Crystal  Space group  Case  Method  Remark  Result  experiment
AgCuIn$_2$Te$_4$  I$\bar{4}$, tetragonal  -  r²SCAN  -  computed widest gap near the Fermi level 0.480 eV; computed gap between filled and empty levels 0.480 eV  -
WSTe  P$\bar{3}$m1, trigonal  two-dimensional crystal, 3 layers  rev-vdW-DF2  doubtful  electron affinity 3.50 eV  -
Cd4 S1 Se1 Te2(010) slab  Cm  6.6-Å-thick slab  MACE-MPA-0+D3(BJ) (machine-learned potential)  -  surface energy 0.38 J/m2  -
NbAs2  C2/m  (010) surface, 6.8 Å film  PBEsol  -  work function 4.39 eV  -
TaTe2  R-3m  -  PBE  -  density of states within about 0.2 eV of the Fermi level 0.625 states/eV per atom; mean Fermi velocity 5.129 10⁵ m/s  -
(100) SrSnP surface  P4/nmm, tetragonal  6.5 Å film  SevenNet-l3i5 (machine-learned potential)  -  surface energy 0.59 J/m2  -
(11$\bar{2}$0) NiPt surface  R$\bar{3}$m, rhombohedral  6.7 Å film  PBEsol  -  density of states within about 0.2 eV of the Fermi level 1.577 states/eV per atom; spin polarisation near the Fermi level -56.30 %; largest spin moment on one atom 0.872 μB  -
(111) Ca$_3$Sr surface  Pm$\bar{3}$m, cubic  6.4 Å film  PBEsol  -  density of states within about 0.2 eV of the Fermi level 1.583 states/eV per atom  -
BaSrHfTiO$_6$  Pmmm, orthorhombic  -  PBE  -  energy of formation -3.24 eV/atom  -
(001) C54 TiSi$_2$ surface  Fddd, orthorhombic  12.7 Å film  PBEsol  -  work function 3.71 eV  TiSi2 (Fddd): work function = 3.95 eV
BP  -  Si-for-B substitution in a sheet, 1 in 16  optB86b-vdW  -  electron affinity 4.80 eV  -
PbNiI4  C2/m  sheet, 1 layer  LDA  -  ionization energy 5.68 eV  -
(11$\bar{2}$0) Sn$_2$CGe surface  R3m, rhombohedral  7.8 Å film  PET-OMat-S (machine-learned potential)  -  surface energy 0.48 J/m2  -
(11$\bar{2}$0) Al$_2$AsSb surface  P3m1, trigonal  10.4 Å film  MACE-MPA-0+D3(BJ) (machine-learned potential)  -  surface energy 0.69 J/m2  -
Al2PSb  R3m  -  r2SCAN+D3(BJ)  -  volume 24.4 Å³/atom  -
(110) AgPS$_3$ surface  C2/m, monoclinic  17.0 Å film  PBE  -  computed band gap 1.42 eV  -
InGa$_2$Se$_2$S  Cm, monoclinic  two-dimensional crystal, 1 layer  PBE+D3(BJ)  -  mean electron mass 0.20 m_e  -
alumotantite (AlTaO$_4$)  -  neutral interstitial H atom, 48-atom cell, from the pure elements  r²SCAN  -  defect formation energy 1.61 eV  -
Ge3Si7  R3m  neutral Ge-on-Si antisite (site 2 of 7), 40-atom cell  HSE03  -  computed widest gap near the Fermi level 0.807 eV; computed gap between filled and empty levels 0.807 eV  Si0.70Ge0.30 (alloy, amorphous): optical gap = 1.5 eV (film, hydrogenated amorphous alloy)
(001) Hf$_2$Au surface  I4/mmm, tetragonal  5.8 Å film  r²SCAN  -  density of states within about 0.2 eV of the Fermi level 1.889 states/eV per atom  -
Be2CdZnTe3Se  Cm  (010) surface, 10.3 Å film  LDA  doubtful: it includes the strain energy of another functional's geometry  surface energy 0.46 J/m2  -
Sb$_4$Se$_3$Te$_3$  P$\bar{1}$, triclinic  I-for-Te substitution (3-fold site), 1 in 9  r²SCAN  doubtful: it includes the strain energy of another functional's geometry  substitution energy 0.07 eV  -
(110) AuCuAl$_4$ surface  Cmme, orthorhombic  11.0 Å film  PET-OMat-S (machine-learned potential)  -  surface energy 0.82 J/m2  -
cubic WO$_3$  -  -  HSE03  -  computed widest gap near the Fermi level 1.209 eV; computed gap between filled and empty levels 1.209 eV  WO3 (P21/c): band gap = 2.76 eV